SevenNet-l3i5 (machine-learned potential) predicts that V<sub>4</sub>CoAg in P4/mmm has a lowest Γ-point phonon frequency excluding acoustic modes (imaginary reported as negative) of 59.84 cm^-1.
PBEsol predicts that Hf<sub>3</sub>Co<sub>6</sub>Al<sub>2</sub>In in Immm has a K<sub>0</sub> of 182 GPa.
PBEsol gives ZrNi<sub>6</sub>Si<sub>4</sub> in P-6m2 a single-crystal elastic constant C44 of 102.1 GPa, a Poisson's ratio from the Hill-averaged bulk and shear moduli of 0.315, a polycrystalline longitudinal elastic wave velocity v<sub>l</sub> of 6.770 km s⁻¹, a speed of sound (shear waves, polycrystal) of 3.518 km s⁻¹ and a Debye temperature from elastic constants of 512.7 K.
r2SCAN predicts that CaLa<sub>2</sub>TiO<sub>6</sub> in R-3 has a volume per atom of 14 Å3/atom.